Calculated properties

ωB97X-D3(BJ) (ωB97X-V for some structures) run on the gas-phase ligand exchange Ru(acac)2(CO)2 + BH3 → RuH(acac)(CO)2 + BH2OC(CH3)(CHC(CH3)(O)), acac: acetylacetonate finished: entropy of the singlet transition state for step 1 of 2 relative to the separated reactants at 298 K and 1 bar = -154.9 J/(mol K), ΔE_ZPE (separated reactants → transition state of singlet step 1 of 2) = 10.8 kJ mol⁻¹
optB88-vdW//rev-vdW-DF2 run on the reaction CHCCH* → CHC* + CH* on Hf/N-terminated HfN(100) (remark: not checked against measurements) finished: energy change of the surface reaction, each species adsorbed on its own = 1.36 eV
DFT-HSE06 run on F on O's site in amorphous In-Ga oxide (In:Ga = 2:1) (remark: a learned potential made the glass; not checked against measurements; a lower hop is often missed; one hop doesn't show how mobile it is; the sites that gave a value needn't be typical) finished: standard deviation across sites of the lowest single-hop activation energy of F, charge +1 = 0.73 eV
r2SCAN+rVV10 on r2SCAN geometries run on (100) face of MgO with no adsorbed species, one impact of a neutral 50 eV Ar atom, incident along the normal, on a line that passes 0.62 Å from O at the top and 1.48 Å from Mg at the top, slab at 0 K (remark: not checked against measurements; one trajectory, not a mean) finished: permanent energy change of the relaxed substrate and any sputtered or scattered species at rest, referenced to the unbombarded substrate and free projectile = 13.74 eV
RPBE on r2SCAN geometries run on OsAl (space group Pm-3m), dissolved Re, rich limits set by the pure elements or spontaneous vacancies, ignoring other compounds (remark: the same calculation in r2SCAN missed its lab check) finished: equilibrium activation energy for diffusion by the Al vacancy mechanism, relative to its most stable site (Os-rich limit) = 6.71 eV, equilibrium activation energy Q for diffusion via Al vacancies in the Al-rich limit, measured from its lowest-energy site = 8.37 eV
TASK run on nitrogen-vacancy–hydrogen complex near the interface of Si3N4-capped polar GaN, 1.4 Å inside the a-Si3N4 layer, measured from interface 2 with the N-face (000-1) of GaN (remark: one site in one model; one charge is only metastable; the passivant doesn't stay bonded at the defect; the same calculation in HSE06 missed its lab check) finished: +1/0 trap level above the GaN valence band edge = 0.36 eV
HSE06 ΔSCF run on all-amorphous Al2O3-on-InGaZnO4 stack, O atom (bonded to 1 H at 0.98 Å and 2 In at 2.11 to 2.20 Å; bonded to the added H; 4.1 Å into the amorphous InGaZnO4 from the interface) at C on O's site with added H (charge +7; 2.8 Å into the amorphous InGaZnO4 from the interface) in a stack (remark: atoms' shifts narrowly missed their lab check; one small model of the interface; includes a wider rearrangement of the stack; an unsure alignment; atoms move off their sites) finished: O 1s BE shift vs. the same atom without the defect = 2.72 eV
DFT (LDA) run on polar Pca2₁ phase of Hf0.5Zr0.5O2 with 6.25 cat.% Sn, single-domain (111) epitaxial film at +2% in-plane biaxial strain, single Hf15Zr15Sn2O64 SQS, 1 ∥ long axis, 3 ∥ polarization defined relative to the fluorite phase (remark: not checked against measurements) finished: piezoelectric tensor component e33 = -1.92 C/m2, piezoelectric tensor component e31 = -2.63 C/m2, piezoelectric tensor component e32 = -1.95 C/m2, piezoelectric tensor component e15 = -0.41 C/m2, piezoelectric tensor component e24 = 0.64 C/m2
RPBE//rev-vdW-DF2 run on the reaction Ni(CH2CHCH2)2* → Ni(CH2CHCH2)* + CH2CHCH2* on Ni/Si-terminated NiSi(010) (axes b < a < c) finished: barrier height from the adsorbed reactant to the transition state = 0.28 eV, TS energy vs. gas-phase reactant = -1.41 eV
r2SCAN+rVV10//rev-vdW-DF2 run on *CH2C(O)CHCHCHC → *CH2C(O)CCHCHC + *H over Pt(111) (remark: the same calculation in rev-vdW-DF2 missed its lab check) finished: barrier height from the adsorbed reactant to the transition state = 1.04 eV
HISS run on a Si dangling bond (backed by three C) near the interface of nitrided SiO2 on the polar faces of 4H-SiC, 0.7 Å into the 4H-SiC from interface 1, the Si face, (0001), of 4H-SiC against nitrided SiO2, total charge +1, reaction: Si-H → bare Si + H on a nearby anion (remark: one path at one site in one model; the same calculation in HSE06 missed its lab check) finished: energy of the transition state relative to the neutral passivated site alone and a hole at the valence edge of 4H-SiC = 1.29 eV, energy of the final state relative to the neutral passivated site alone and a hole at the valence edge of 4H-SiC = 0.13 eV
ωB97X-D3(BJ) run on the reactant complex of the gas-phase ligand exchange W((CH3)3CN)2(N(CH3)2)2 + BH3 → WH((CH3)3CN)2(N(CH3)2) + BH2N(CH3)2, singlet finished: r_B–N (bond formed during the reaction) = 1.56 angstrom, B–N Mayer BO (bond made in the reaction) = 0.87
r2SCAN+rVV10 run on bare, unpassivated (001) surface of the monoclinic polymorph of HfO2, C atom (bonded to 2 F and C) of intact adsorbed hexafluorobutadiene, at a coverage of 0.95/nm² (remark: the surface is metastable, as it has a lower form; at best metastable, as a reacted form is lower; a bond of the surface opens) finished: C-F bond distance = 1.30 angstrom, length of the C–C bond = 1.33 angstrom, z − z(top heavy atom of the adsorbate-free surface) = 3.1 angstrom
LAK on r2SCAN geometries run on Br-doped CdTe (F-43m, 9.0×10²⁰ cm⁻³, 6.25% of Te sites substituted), without spin-orbit coupling, r2SCAN+rVV10 cell size and shape kept as before doping, periodically spaced neutral dopants (remark: the same calculation in HSE06 missed its lab check) finished: calculated ΔEg (undoped host, same electron density, jellium background) = -0.008 eV
PBEsol on r2SCAN+rVV10 geometries run on wurtzite Zn0.67Mg0.33O(0001) film sandwiched between two Mo(110) electrodes under short-circuit boundary conditions, film of 8 cation monolayers, minority cations ordered in zigzag chains, bcc Mo strained in-plane to the film, single-domain (remark: the same calculation in r2SCAN+rVV10 missed its lab check; the electrode is strained by up to 5.3%; an interface reacted; carriers spilled into the film in r2SCAN+rVV10, so barriers and fields reflect a pinned band edge, not the interface; includes any change in the interface's bonding) finished: Φn(P away from electrode) − Φn(P toward electrode) = -0.52 eV
DFT-r2SCAN run on WSi2 (space group I4/mmm, #139), free-standing (110) slab, 1.14 nm thick,, slab of 5 atomic layers, ordered Cl adlayer (5.6 atoms/nm²) on the top surface (remark: this method missed its lab check on elements' work functions) finished: average work function of the top and bottom surfaces = 5.06 eV
r2SCAN-D4/SMD//B3LYP-D4 run on aqueous oxidation of the Si-Ge bond of Si(OH)2-Ge on an edge of a ten-atom cage cut from silicon and capped with H, as on a (100) face, with Si elsewhere (a cluster model of SiGe) by H2O2, extra explicit H2O: 3, etchant: 1 mol/L, reaction type: multistep oxidation (remark: this method missed its lab check; ωB97M-V's barriers for Ge and SiGe are far above those from measured etch rates) finished: Gibbs free energy of activation ΔG‡ at 25 °C for the greatest climb from the reactants or any previously reached minimum = 51.5 kJ mol⁻¹, log10 of the Eyring rate constant per bond (s⁻¹) at 25 °C and 1 M etchant = 3.8
harmonic transition-state theory on optB88-vdW//rev-vdW-DF2 run on step Rh(CH2CHCH2)3* + H* → Rh(CH2CHCH2)2* + CH3CHCH2* on Rh(111) with a preadsorbed H coverage of 5.1 nm⁻², surface cell area 1.57 nm² (remark: the same calculation in rev-vdW-DF2 missed its lab check on clean surfaces' barriers; a lower path, on which other bonds change too, may exist; the path may rise further; only an estimate, as no saddle converged; may be too fast, as any rise to the separated fragments isn't counted) finished: log10 of the site-normalized forward rate constant in s⁻¹ at unit coverages, 200 °C = 6.7, log10 of the site-normalized forward rate constant in s⁻¹ at unit coverages, 300 °C = 7.6, log10 of the site-normalized forward rate constant in s⁻¹ at unit coverages, 400 °C = 8.2
r2SCAN+rVV10 with PBEsol's Born charges and ε∞ run on superlattice of alternating (110) layers of perovskite SrTiO3 and CaTiO3, 1 and 3 cation planes in turn, stress-free, space group Pcc2, pseudocubic axes a ≤ b, single domain at 0 K and fixed strain (remark: this method missed its lab check; the cell is polar, so this may be a frozen ferroelectric's response; omits the quantum motion that keeps real SrTiO3 non-polar) finished: effective dielectric permittivity across the layers for a field swing of ±1 MV/cm = 141, electric-field-induced polarisation along the stacking direction at 1 MV/cm = 12.43 μC/cm², energy storage density (ESD) for a cross-plane field of 1 MV/cm = 5.76 J/cm³
DFT-HSE06 run on zinc-blende InP (space group F-43m), Mg on In's site next to O on P's site, in its lowest form at each charge finished: formation energy relative to the unstrained crystal at -1.5% hydrostatic volume strain, defect charge 0 = -177 meV, formation energy relative to the unstrained crystal at +1.5% hydrostatic volume strain, defect charge 0 = 167 meV, E_f(ε) − E_f(0) for charge state q = 0, biaxial strain ε = -2% in the (001) plane, most favorable orientation = -237 meV, E_f(ε) − E_f(0) for charge state q = 0, biaxial strain ε = +2% in the (001) plane, most favorable orientation = 191 meV, change in defect formation energy at -1% strain under uniaxial stress along [110] for charge state 0, most favorable orientation = -56 meV, change in defect formation energy at +1% strain under uniaxial stress along [110] for charge state 0, most favorable orientation = 50 meV
DFT-HSE06 run on A-type La2O3, vacancy–Zr defect pair (v_{La}–Zr_{La}), lowest formation energy configuration for each q (remark: not checked against measurements) finished: change in defect formation energy at -1.5% volumetric strain under hydrostatic deformation, charge state -2, Fermi level at the VBM = 19 meV, change in defect formation energy at +1.5% volumetric strain under hydrostatic deformation, charge state -2, Fermi level at the VBM = -58 meV, formation enthalpy change of the defect in charge state -2 with -2% equibiaxial strain in the (001) plane, Fermi energy at the valence-band edge = -107 meV, formation enthalpy change of the defect in charge state -2 with +2% equibiaxial strain in the (001) plane, Fermi energy at the valence-band edge = -341 meV, E_form(ε = -1%) − E_form(ε = 0), uniaxial σ ∥ [100], q = -2, EF = EV, lowest-energy orientation = -81 meV, E_form(ε = +1%) − E_form(ε = 0), uniaxial σ ∥ [100], q = -2, EF = EV, lowest-energy orientation = -60 meV
DD-PBE0 on HSE06 geometries run on GaAs, vacancy–Se defect pair (v_{Ga}–Se_{As}), charge 0, spin 1, about Cs symmetry, nucleus: As with 3 Ga at 2.44 to 2.46 Å, with the most spin, mean of 2 alike (remark: the ground state is unsure; the isotropic part lacks core polarization) finished: ⁷⁵As isotropic hyperfine coupling constant a_iso = 144 MHz, b(⁷⁵As) (anisotropic hf term, A∥ = a + 2b) = 61.6 MHz
TASK run on interstitial H near the interface of amorphous Al2O3 on ZnO(11-20), 2.3 Å into ZnO from interface 1, charge +1 configuration bonded to 1 O, charge -1 configuration bonded to 2 Zn (remark: one site in one model; shallow levels aren't counted) finished: thermodynamically stable charge state for all Fermi levels in the ZnO gap = 1 e
DFT-r2SCAN run on amorphous In-Ga-Zn-O (In:Ga:Zn = 3:2:1), Ga atom (bonded to 4 O and 1 H; to 6 O without the defect; 1.77 Å from the defect) at an O vacancy holding one H (charge -1; as H on metal; the missing O was bonded to 1 In, 2 Ga and 1 Zn; nearest metals Ga at 1.8 Å, In at 1.9 Å, Ga at 2.3 Å, Zn at 2.3 Å and Ga at 3.5 Å) (remark: not checked against measurements; a learned potential made the glass; metals trap two of the electrons, and in HSE06 such forms are almost never as stable as charge +1; without the cell's charged background, about 0.2 eV higher per unit of positive charge; with the core hole its sign may differ) finished: initial-state chemical shift of the Ga 1s binding energy from its mean in the defect-free film = 0.24 eV, ΔEB(Ga 1s, initial state) with respect to the same site in the defect-free cell = 0.02 eV